DFT results

With DFT-PBEsol, we obtain for Rb<sub>2</sub>TiBr<sub>2</sub>Cl<sub>4</sub> (space group #139) a modulus of rigidity (Hill average) of 7.20 GPa, an E<sub>Hill</sub> of 18.38 GPa, a largest normal-mode wavenumber at the simulation cell's Brillouin-zone center of 334.8 cm^-1, a ΔE<sub>mix</sub> vs. Fm-3m Rb<sub>2</sub>TiBr<sub>6</sub> and Fm-3m Rb<sub>2</sub>TiCl<sub>6</sub> of 2.371 meV/atom, a VRH Poisson's ratio of 0.276 and a polycrystalline longitudinal sound velocity of 2.621 km/s.

With PET-OMat-S (machine-learned potential), we obtain for the (10-10) facet of D019 Ni<sub>3</sub>Sn (9.1 Å thick film) an E<sub>surf</sub> of 1.32 J m-2.

Calculations on HfZr5Sn2Ge (space group Amm2) with TM (remark: doubtful: the cell isn't fully relaxed) yield a ΔE<sub>f</sub> of -0.73 eV/atom.

Calculations on the point defect Mo<sub>Cu</sub><sup>0</sup> (next to 4 Cu, 4 Mo and 4 Pt) in Mo<sub>3</sub>Pt<sub>2</sub>Cu<sub>3</sub> (space group #115) (32-atom supercell, referenced to the pure elements) with r²SCAN+SOC yield a defect formation enthalpy ΔH<sub>f</sub> of -0.23 eV.

Calculations on a neutral Ga vacancy in Zr4IrGa (space group P4/mcc) (24-atom cell, from the pure elements) with optPBE-vdW yield a defect formation enthalpy ΔH<sub>f</sub> of 2.32 eV.

With r²SCAN+rVV10, we obtain for the (010) facet of Zr<sub>2</sub>CoGa (space group #11) (11.3 Å thick film) a DOS within ~0.2 eV of E<sub>F</sub> of 0.825 states/eV per atom.

Calculations on SrO<sub>2</sub> (space group #63) with DFT (r2SCAN) yield a lattice constant a of 5.152 angstrom, a b lattice parameter of 8.271 angstrom and a c of 4.893 angstrom.

Calculations on Ti<sub>4</sub>ZnN<sub>3</sub> (space group #194) with optB88-vdW yield a DOS within ~0.4 eV of E<sub>F</sub> of 0.501 states/eV per atom.

With DFT (LDA), we obtain for the (010) facet of InGa<sub>3</sub>N<sub>2</sub>As<sub>2</sub> (space group #8) (3.6 Å thick film) an ionization potential of 5.34 eV.

Calculations on the (001) facet of Ag<sub>4</sub>TeO<sub>5</sub> (space group #87) (5.9 Å thick film) with r²SCAN+SOC (remark: doubtful: it includes the strain energy of another functional's geometry) yield an E<sub>surf</sub> of 0.76 J m-2.

Calculations on a neutral N interstitial in CrTi2NbN4 (space group R3m) (32-atom cell) with DFT (r2SCAN) yield a DOS within ~0.4 eV of E<sub>F</sub> of 0.354 states/eV per atom, an electron spin polarization in an energy window around E<sub>F</sub> of 10.07 % and a max. atomic spin moment m<sub>s</sub> of 2.347 μ_B.

With DFT (r2SCAN), we obtain for the point defect Se<sub>Te</sub><sup>0</sup> in Cd<sub>2</sub>SeTe (space group #115) (32 atoms per supercell) a calculated widest band gap in the vicinity of the Fermi level of 0.886 eV and a calculated HOMO-LUMO energy gap ΔE<sub>HL</sub> of 0.886 eV.

With HISS, we obtain for a neutral Se vacancy (next to 2 Au, 2 Ba and 2 Gd) in BaGdAuSe3 (space group Cmcm) (36-atom cell) a M<sub>tot</sub> per cell of 42 μ_B and a max. atomic spin moment m<sub>s</sub> of 7.030 μ_B.

Calculations on HfZr5Au2N2 (space group I4/mmm) with hybrid DFT (HSE06) yield a ΔE<sub>f</sub> of -1.04 eV/atom.

Calculations on Y<sub>6</sub>GeTe<sub>3</sub>Se<sub>2</sub> (space group #12) with DFT-PBEsol yield a volume per atom of 25.9 Å³/atom.

Calculations on La2AgCu (space group P4/mmm) with mBEEF yield a DOS within ~0.2 eV of E<sub>F</sub> of 0.819 states/eV per atom and a Fermi-surface average of v<sub>F</sub> of 4.625 10⁵ m/s.

With hybrid DFT (HSE06), we obtain for In<sub>2</sub>AlTe<sub>4</sub> (space group #121) a DOS within ~0.2 eV of E<sub>F</sub> of 0.285 states/eV per atom.

With BEEF-vdW, we obtain for the point defect Sn<sub>Ge</sub> (12-fold site) in Ta<sub>8</sub>Ge<sub>5</sub> (space group #166) (1 out of 10) (remark: doubtful: it includes the strain energy of another functional's geometry) a ΔE<sub>sub</sub> of 1.24 eV.

Calculations on a (10-10) film of FePt2 (about 13 Å thick, with Cr for the outermost Fe) with HISS yield a calculated VBM–CBM gap of 0.00 eV.

Calculations on the (11-20) facet of CaNiSi<sub>2</sub> (space group #194) (9.6 Å thick film) with hybrid DFT (HSE06) yield a calculated VBM–CBM gap of 0.00 eV.

With WC, we obtain for PdNi2 (space group Immm) a DOS within ~0.4 eV of E<sub>F</sub> of 1.472 states/eV per atom, an electron spin polarization in an energy window around E<sub>F</sub> of -62.50 % and a max. atomic spin moment m<sub>s</sub> of 0.747 μ_B.

Calculations on the point defect Te<sub>Se</sub><sup>0</sup> in Cd<sub>4</sub>MnSe<sub>4</sub>Te (space group #82) (30 atoms per supercell) with r²SCAN+rVV10 yield a M<sub>tot</sub> per cell of 15 μ_B and a max. atomic spin moment m<sub>s</sub> of 4.474 μ_B.

Calculations on the (110) facet of Mn<sub>3</sub>Co<sub>5</sub>Ni<sub>2</sub> (space group #123) (5.2 Å thick film) with BEEF-vdW (remark: not the ground state) yield a magnetic moment of 2.12 μB per atom.

Calculations on Sn<sub>3</sub>Si<sub>2</sub>GeN<sub>8</sub> (space group #8) with DFT-PBEsol (remark: doubtful: two programs disagree under PBEsol) yield a ΔE<sub>f</sub> of -0.18 eV/atom.

With DFT (r2SCAN), we obtain for the (100) surface of Rb2KTcO4 (space group I-4) (15.8 Å film) an ionization potential of 2.92 eV.

Calculations on Co<sub>2</sub>Cu<sub>3</sub>Al<sub>2</sub> (space group #160) with SevenNet-l3i5 (machine-learned potential) yield a volume per atom of 12.5 Å³/atom.

With DFT (LDA), we obtain for Cu<sub>2</sub>GeS<sub>3</sub> (space group #36) an electron band mass of 0.09 mₑ.

Calculations on In substituting for Al (next to 12 Ti) in Ti8Al3 (space group C2/m) (1 in 9) with r²SCAN+D3(BJ)-ATM yield a ΔE<sub>sub</sub> of 0.32 eV.

With PET-OMAD-S (machine-learned potential), we obtain for ZnHfN<sub>2</sub> (space group #166) a volume per atom of 13.5 Å³/atom.

With PET-MAD-S 1.6 (machine-learned potential), we obtain for a neutral Al vacancy in Ta2WAl (space group P4/mmm) (32-atom cell, from the pure elements) a defect formation enthalpy ΔH<sub>f</sub> of 2.49 eV.

With hybrid DFT (HSE06), we obtain for the (110) facet of SrCuGe (space group #109) (12.1 Å thick film) a DOS within ~0.2 eV of E<sub>F</sub> of 0.480 states/eV per atom.

Calculations on SrAu<sub>2</sub>SnSe<sub>4</sub> (space group #23) with PET-MAD-S 1.6 (machine-learned potential) yield a ΔE<sub>f</sub> of -0.76 eV/atom.